DFT results

Compound & System & Functional & Remark & Lower limit of the common logarithm of the W(110)-to-Si$_3$N$_4$ uptake-rate ratio at 150 °C & Lower limit of the common logarithm of the W(110)-to-Si$_3$N$_4$ uptake-rate ratio at 250 °C & Upper end of the range of log10(rate on W(110) / rate on Si$_3$N$_4$) for uptake at 150 °C & Upper end of the range of log10(rate on W(110) / rate on Si$_3$N$_4$) for uptake at 250 °C \\
\hline
bare W(110) versus amorphous Si3N4 with 4.3 NH2 and 4.3 NH per nm² & initial uptake of tetrakis(dimethylamido)hafnium after the inhibitor trichloro(propyl)silane (100 Pa; a full layer wherever it stays), precursor at 10 Pa & transition-state theory on rev-vdW-DF2//r²SCAN+rVV10 (no better than guessing on published processes) & this method missed its lab check on sticking probabilities; first steps on ideal surfaces, not a film's selectivity; one patch of a glass that a learned potential made; the limits are for a further step that takes 1 s or no time; the slab has a lower form; this approach missed its lab check on selectivity; uptake on Si3N4 is rough; uptake on W(110) is rough & 30.9 & 22.5 & 32.7 & 26.5 \\